{"compound": "FrZnAs", "space_group": "P-6m2", "method": "PBEsol", "elastic constant C44 [GPa]": 13.03, "Poisson's ratio (Hill average)": 0.241, "longitudinal speed of sound in a polycrystal [km/s]": 3.042, "transverse speed of sound in a polycrystal [km/s]": 1.777, "elastic Debye temperature [K]": 187.6}
{"compound": "VZnCd2", "space_group": "P4/mmm", "method": "PBEsol", "formation energy [eV/atom]": 0.2}
{"compound": "BaCa2Mg", "space_group": "P4mm", "method": "r²SCAN", "density of states within about 0.4 eV of the Fermi level [states/eV per atom]": 1.052, "shear modulus (Hill average) [GPa]": 6.93, "Young's modulus (Hill average) [GPa]": 18.23, "elastic constant C11 [GPa]": 23.71, "elastic constant C12 [GPa]": 10.30, "elastic constant C13 [GPa]": 15.75}
{"compound": "B11 TiAg", "space_group": "P4/nmm", "method": "LDA", "calculated band gap [eV]": 0.0}
{"compound": "HfTiC", "space_group": "R3m", "system": "1 + 1 superlattice", "method": "PBEsol", "volume [Å³/atom]": 15}
{"compound": "ZrTiTe4", "space_group": "C2/m", "method": "r²SCAN+D3(BJ)", "density of states within about 0.4 eV of the Fermi level [states/eV per atom]": 0.387}
{"compound": "TiCo2Cu", "space_group": "P4/mmm", "method": "r²SCAN", "remark": "doubtful", "volume [Å³/atom]": 12}
{"compound": "TaNbCSe2", "system": "sheet, bilayer, parallel stacking, Se over Se", "method": "v2-sregTM", "remark": "doubtful", "work function [eV]": 5.1}
{"compound": "CuAgP2N4", "space_group": "P2221", "system": "periodic 2/2 multilayer", "method": "DD-RSH-CAM", "calculated band gap [eV]": 4.4}
{"compound": "CrRh5", "space_group": "P4/mmm", "method": "PBEsol", "density of states within about 0.4 eV of the Fermi level [states/eV per atom]": 1.199}
{"compound": "Pd3CuIn", "space_group": "C2/c", "method": "MACE-MPA-0 (machine-learned potential)", "volume [Å³/atom]": 16}
{"compound": "Sc3Bi2Te", "space_group": "P-3m1", "method": "HSE12", "calculated band gap [eV]": 0.0}
{"compound": "Mo4IrRhCo2", "space_group": "P4/nmm", "system": "periodic 2/2 multilayer", "method": "LDA", "density of states within about 0.4 eV of the Fermi level [states/eV per atom]": 0.748}
{"compound": "Mo2Pd3Au3", "space_group": "Pmmm", "system": "periodic 1/1 multilayer", "method": "r²SCAN-L", "density of states within about 0.4 eV of the Fermi level [states/eV per atom]": 1.100}
{"compound": "Zn2SeS", "space_group": "P-4m2", "system": "periodic 3/3 multilayer", "method": "PET-OMat-S (machine-learned potential)", "volume [Å³/atom]": 22}
{"compound": "AlGaSnBi2", "space_group": "P4/nmm", "system": "periodic 1/1 multilayer", "method": "PBEsol+D3", "calculated band gap [eV]": 0.0}
{"compound": "ScNbC2", "space_group": "P63/mmc", "method": "LDA", "density of states within about 0.4 eV of the Fermi level [states/eV per atom]": 0.273}
{"compound": "wurtzite GaP", "space_group": "P63mc", "method": "PBEsol", "electron effective mass [m_e]": 0.18, "experiment": "GaP (F-43m): electron mass 0.25 m_e (n-type, cyclotron mass, B along [100], pulsed-field cyclotron resonance)"}
{"compound": "Co2Ag", "space_group": "I4/mmm", "method": "AM05", "density of states within about 0.4 eV of the Fermi level [states/eV per atom]": 0.920, "spin polarisation near the Fermi level [%]": -60.06, "largest spin moment on one atom [μB]": 1.594}
{"compound": "RbCsKCu3P2", "space_group": "R3m", "system": "periodic 1/1 multilayer", "method": "PET-OMat-S+D3(BJ) (machine-learned potential)", "volume [Å³/atom]": 25}
{"compound": "Cr3Au", "space_group": "Pm-3n", "method": "SevenNet-0 (machine-learned potential)", "volume [Å³/atom]": 14}
{"compound": "Mo3W3Ge2", "space_group": "R32", "system": "1 + 1 superlattice", "method": "PBEsol", "density of states within about 0.4 eV of the Fermi level [states/eV per atom]": 0.475}
{"compound": "Zn2Pt3", "space_group": "R-3m", "method": "r²SCAN", "formation energy [eV/atom]": -0.2}
{"compound": "SnCdTe2", "space_group": "P63mc", "method": "r²SCAN+rVV10", "formation energy [eV/atom]": -0.2}